{"formula": "tetragonal FeF2 (001)/cubic Li3Sb (100) heterojunction", "xc": "r2SCAN+rVV10 with HSE06 band edges", "conduction offset (film less substrate) [eV]": 0.498}
{"formula": "cubic CaO (100)/cubic Cu3TaS4 (100) heterojunction", "xc": "r2SCAN+rVV10 with HSE06 band edges", "conduction offset (film less substrate) [eV]": 1.94}